Task: estimate the HSE06 on r²SCAN geometries result for an O atom (neighbours Ga at 1.81 Å (which has 4 O), Ga at 1.83 Å (4 O); 2.63 Å from the defect) at an O vacancy holding one H (charge +1; as H on metal; the missing O was bonded to 1 In, 2 Ga and 1 Zn; nearest metals Ga at 1.7 Å, In at 2.5 Å, Ga at 2.6 Å, Zn at 2.7 Å and Ga at 3.4 Å) in amorphous InGaZnO4 of low density (5.53 g/cm³) (remark: such values missed their lab check; a learned potential made the glass; the sign means little, as η is near 1).
Answer: C_Q(¹⁷O) 5.28 MHz and electric field gradient asymmetry parameter 1